DFT results

vdW-DF2 run on MoCoGa (I4mm), (110) surface, 13.7 Å film (remark: doubtful) finished: electron work function = 4.8 eV
r2SCAN+SOC run on tetragonal CoNi5 intermetallic (P4/mmm), (110) surface plane, 5.2 Å thick film finished: electron work function = 4.9 eV
BEEF-vdW run on Pd2P (Fm-3m), (111) surface, 19.6 Å film finished: electron work function = 4.6 eV
DFT-LDA run on orthorhombic magnesium tetraboride(001) slab (Pnma), 14.8 Å thick film finished: electron work function = 3.9 eV
optB88-vdW run on hexagonal hafnium zirconium boride (HfZrB4) (P6/mmm), (11-20) surface plane, 7.9 Å thick film finished: electron work function = 4.4 eV
DFT (r2SCAN) run on BaMn2Ge2 (I4/mmm), (101) surface, 11.5 Å film finished: electron work function = 4.2 eV
HSE12 run on tetragonal Sr3Au2Sn intermetallic (P4/mmm), (110) surface plane, 10.7 Å thick film finished: electron work function = 2.7 eV
DFT (r2SCAN) run on Sc2FeAl4Ge2 (I4/mmm), (101) surface, 7.8 Å film finished: electron work function = 4.2 eV
DFT (r2SCAN) run on Ti2MoAl3 intermetallic, (100) film, film thickness ~8 Å, plane indexed on the ordered lattice, Ga replacing the outermost Al atoms finished: electron work function = 4.1 eV
r2SCAN+rVV10 run on trigonal CoAu2CuSn4 intermetallic (P3m1), (11-20) surface plane, 4.1 Å thick film finished: electron work function = 4.4 eV
hybrid DFT (HSE06) run on tetragonal Rh3PtAl4 intermetallic (P4/mmm), (110) surface plane, 6.2 Å thick film finished: electron work function = 4.9 eV
r2SCAN+SOC run on orthorhombic B2 La3 N4(100) slab (Immm), 7.2 Å thick film finished: electron work function = 2.8 eV
hybrid DFT (HSE06) run on hexagonal WCr2 intermetallic (P63/mmc), (10-10) surface plane, 12.4 Å thick film finished: electron work function = 4.5 eV
DFT (PBEsol) run on trigonal C4 Si1 Ta1 Ti2(11-20) slab (P3m1), 4.9 Å thick film finished: electron work function = 4.0 eV
DFT (PBEsol) run on VWRu (P4/nmm), (100) surface, 4.5 Å film finished: electron work function = 4.1 eV
r2SCAN+D3(BJ)-ATM run on orthorhombic calcium lanthanum germanide (Ca3LaGe2) (Pmc21), (110) surface plane, 12.7 Å thick film finished: electron work function = 3.3 eV
DFT (r2SCAN) run on orthorhombic Cl2 O1 Os1 (Immm), sheet, 1L (remark: doubtful) finished: electron work function = 5.2 eV
HISS run on HfTi3C2N2 (P4mm), (110) surface, 8.7 Å film (remark: doubtful) finished: electron work function = 3.2 eV
optB88-vdW run on NbAuSe2 (P63/mmc), (11-20) surface, 8.5 Å film finished: electron work function = 4.6 eV
WC run on tetragonal Y2PtAg intermetallic (P4/mmm), (110) surface plane, 7.4 Å thick film finished: electron work function = 2.7 eV
DFT (PBEsol) run on hexagonal calcium platinum arsenide (CaPtAs) (P-6m2), (11-20) surface plane, 6.3 Å thick film finished: electron work function = 4.2 eV
OFR2 run on Ni4Au2Sn7 intermetallic, (001) film, film thickness ~8 Å, plane indexed on the ordered lattice, Pb replacing the outermost Sn atoms finished: electron work function = 4.4 eV
DFT (PBEsol) run on tetragonal V3Ru4Ni intermetallic (I4/mmm), (100) surface plane, 10.5 Å thick film finished: electron work function = 4.9 eV
r2SCAN+SOC run on monoclinic W2Ga2Al7 intermetallic (C2/m), (010) surface plane, 12.2 Å thick film finished: electron work function = 4.1 eV
DFT (r2SCAN) run on Co4Cu3 (R-3m), (11-20) surface, 4.9 Å film finished: electron work function = 4.5 eV
optB88-vdW run on orthorhombic Pd3Au4 intermetallic (Immm), (010) surface plane, 5.9 Å thick film finished: electron work function = 5.5 eV
hybrid DFT (HSE06) run on La5Cu4Zn (P4/mmm), (101) surface, 3.5 Å film finished: electron work function = 2.8 eV
v2-sregTM run on Ir4Rh (I4/m), (110) surface, 8.5 Å film finished: electron work function = 5.1 eV
HSE03 run on TiMo2 (P-3m1), (10-10) surface, 7.6 Å film finished: electron work function = 3.9 eV
DFT (PBEsol) run on orthorhombic SrLa5Ag6 intermetallic (Cmmm), (010) surface plane, 8.0 Å thick film finished: electron work function = 3.0 eV
DFT (r2SCAN) run on tetragonal YSc2Ni3 intermetallic (P4/mmm), (110) surface plane, 6.8 Å thick film finished: electron work function = 3.4 eV
DFT (PBEsol) run on trigonal rhodium germanide (RhGe4) (P3121), (10-10) surface plane, 8.9 Å thick film finished: electron work function = 4.5 eV